DFT results

* SnGe2O6 (space group C2, no. 5), P1-type order, 33% pairs of dissimilar atoms: DFT (PBEsol) (remark: doubtful: it includes the strain energy of another functional's geometry) total energy with respect to the C2 configuration with 67% unlike-atom pairs 7.625 meV per atom